Calculated properties

r²SCAN predicts that tetragonal Sr$_{2}$Au$_{4}$InGe$_{3}$ [P$\bar{4}$m2, #115] has an electrons per atom (filled shells, Ge 4s) of 1.7, a band centre from the Fermi level (filled shells, Ge 4s) of -8.53 eV, an electrons per atom (filled shells, Ge 4p) of 3.2 and a band centre from the Fermi level (filled shells, Ge 4p) of -3.15 eV.

r²SCAN gives rhombohedral SrCa$_{2}$Pd$_{2}$Pt$_{7}$ [R$\bar{3}$m, #166] an electrons per atom (filled shells, Pd 4d) of 9.4, a band centre from the Fermi level (filled shells, Pd 4d) of -2.55 eV, an electrons per atom (filled shells, Pt 5d) of 9.1 and a band centre from the Fermi level (filled shells, Pt 5d) of -3.31 eV.

r²SCAN gives tetragonal NiAgAl$_{2}$ [P4/mmm, #123] an electrons per atom (filled shells, Ni 3d) of 9.0, a band centre from the Fermi level (filled shells, Ni 3d) of -2.57 eV, an electrons per atom (filled shells, Ag 4d) of 9.7, a band centre from the Fermi level (filled shells, Ag 4d) of -6.16 eV, an electrons per atom (filled shells, Al 3p) of 2.5 and a band centre from the Fermi level (filled shells, Al 3p) of -4.54 eV.

r²SCAN predicts that tetragonal Ti$_{4}$Co$_{4}$Ge$_{7}$ [I4/mmm, #139] has an electrons per atom (filled shells, Ge 4p) of 3.0 and a band centre from the Fermi level (filled shells, Ge 4p) of -4.04 eV.

r²SCAN predicts that orthorhombic LaRhAl$_{2}$ [Cmcm, #63] has an electrons per atom (filled shells, Al 3p) of 2.0 and a band centre from the Fermi level (filled shells, Al 3p) of -2.84 eV.

r2SCAN+U predicts that triclinic MnMoO$_{3}$(SeO$_{3}$)·H$_{2}$O [P$\bar{1}$, #2] has an electrons per atom (filled shells, Se 4p) of 2.1, a band centre from the valence band top (filled shells, Se 4p) of -5.92 eV, an electrons per atom (filled shells, O 2p) of 4.8 and a band centre from the valence band top (filled shells, O 2p) of -4.12 eV.

r2SCAN+rVV10 predicts that orthorhombic CsCuCdS$_{2}$ [Cmme, #67] has an electrons per atom (filled shells, S 3p) of 5.2 and a band centre from the valence band top (filled shells, S 3p) of -2.45 eV.

r²SCAN gives tetragonal La$_{2}$TiRh$_{3}$P$_{4}$ [P$\bar{4}$m2, #115] an electrons per atom (filled shells, La 5d) of 2.2, a band centre from the Fermi level (filled shells, La 5d) of -3.10 eV, an electrons per atom (filled shells, La 4f) of 0.2, a band centre from the Fermi level (filled shells, La 4f) of -2.02 eV, an electrons per atom (filled shells, Ti 3d) of 2.9 and a band centre from the Fermi level (filled shells, Ti 3d) of -2.04 eV.

r2SCAN+U predicts that monoclinic ZnCr$_{2}$(PO$_{4}$)$_{2}$ [C2/c, #15] has an electrons per atom (filled shells, Zn 3d) of 9.9, a band centre from the valence band top (filled shells, Zn 3d) of -6.96 eV, an electrons per atom (filled shells, Cr 3d) of 4.4, a band centre from the valence band top (filled shells, Cr 3d) of -1.98 eV, an electrons per atom (filled shells, P 3p) of 1.1 and a band centre from the valence band top (filled shells, P 3p) of -7.79 eV.

r²SCAN gives half-Heusler TbNiSb an electrons per atom (filled shells, Sb 5p) of 3.7 and a band centre from the valence band top (filled shells, Sb 5p) of -3.16 eV.

r²SCAN gives monoclinic Sr$_{8}$TlIn$_{2}$ [C2/m, #12] an electrons per atom (filled shells, Tl 6s) of 1.7, a band centre from the Fermi level (filled shells, Tl 6s) of -6.45 eV, an electrons per atom (filled shells, Tl 6p) of 3.7, a band centre from the Fermi level (filled shells, Tl 6p) of -0.99 eV, an electrons per atom (filled shells, In 5s) of 1.6 and a band centre from the Fermi level (filled shells, In 5s) of -5.13 eV.

r²SCAN predicts that orthorhombic LaPdZn$_{2}$Si [Imm2, #44] has an electrons per atom (filled shells, Zn 3d) of 9.9, a band centre from the Fermi level (filled shells, Zn 3d) of -7.39 eV, an electrons per atom (filled shells, Si 3p) of 3.4 and a band centre from the Fermi level (filled shells, Si 3p) of -2.79 eV.

r2SCAN+rVV10 gives tetragonal Cs$_{5}$AtCl$_{4}$ [I4/m, #87] an electrons per atom (filled shells, Cs 5p) of 6.0, a band centre from the valence band top (filled shells, Cs 5p) of -7.01 eV, an electrons per atom (filled shells, At 6p) of 5.7, a band centre from the valence band top (filled shells, At 6p) of -0.41 eV, an electrons per atom (filled shells, Cl 3p) of 5.8 and a band centre from the valence band top (filled shells, Cl 3p) of -1.32 eV.

r²SCAN predicts that monoclinic Ti$_{2}$Ta$_{4}$In$_{3}$C$_{3}$ [C2/c, #15] has an electrons per atom (filled shells, Ti 3d) of 2.9, a band centre from the Fermi level (filled shells, Ti 3d) of -2.57 eV, an electrons per atom (filled shells, Ta 5d) of 3.9, a band centre from the Fermi level (filled shells, Ta 5d) of -3.43 eV, an electrons per atom (filled shells, In 5s) of 1.1 and a band centre from the Fermi level (filled shells, In 5s) of -6.17 eV.

r²SCAN predicts that IrF3 [Fd-3m] has an electrons per atom (filled shells, Ir 5d) of 6.9, a band centre from the valence band top (filled shells, Ir 5d) of -2.28 eV, an electrons per atom (filled shells, F 2p) of 5.5 and a band centre from the valence band top (filled shells, F 2p) of -5.94 eV.

r2SCAN+rVV10 gives tetragonal Rb$_{2}$ZnSnSe$_{4}$ [I$\bar{4}$2m, #121] an electrons per atom (filled shells, Rb 4p) of 6.0, a band centre from the valence band top (filled shells, Rb 4p) of -10.47 eV, an electrons per atom (filled shells, Zn 3d) of 10, a band centre from the valence band top (filled shells, Zn 3d) of -5.91 eV, an electrons per atom (filled shells, Sn 5s) of 1.3 and a band centre from the valence band top (filled shells, Sn 5s) of -7.54 eV.